Simulation summary

MS-B86bl predicts that an As-for-In substitution (As(In)) in L12 InPt3 (space group Pm-3m) (x_As = 6.25%) has a D(E) averaged from about 0.4 eV below to about 0.4 eV above E_F of 0.635 states/eV per atom.

r²SCAN predicts that the (101) surface of Cu2Pt3Mo (space group P4/mmm) (8.0 Å thick film) has a specific surface energy of 2.21 J/m^2.

HISS gives the (11-20) surface of Ga3InP3As (space group R3m) (5.9 Å thick film) an E_vac − E_VBM of 5.95 eV.

GGA-PBEsol gives a neutral W-on-Ir antisite in IrWO5 (space group Amm2) (28-atom cell, from the pure elements) a defect formation energy of -5.17 eV.

HSE gives the (100) surface of BaCoO3 (space group Cmcm) (8.5 Å film) a net magnetization of 0.60 Bohr magnetons per atom.

HSE gives a Ga-for-Hg substitution (Ga(Hg)) in ZnHg2Cd2S5 (space group F222) (substituted fraction x = 1/6) a theoretical max. energy gap near E_F of 1.427 eV and a theoretical HOMO-LUMO energy gap ΔE_HL of 0.000 eV.

r²SCAN gives a Ga-for-Sn substitution (Ga(Sn)) in CrZnSnSe4 (space group Imma) (substituted fraction x = 1/4) a unit-cell edge length a of 7.662 Å, a unit-cell parameter b of 7.651 Å, a c of 10.88 Å, an average of the 6 shortest interatomic distances from the doping site of 2.598 Å and a volume change per atom of -2.220 %.

BEEF-vdW gives the (11-20) surface of CuNbSe2 (space group P63mc) (5.3 Å thick film) an electron work function of 4.91 eV.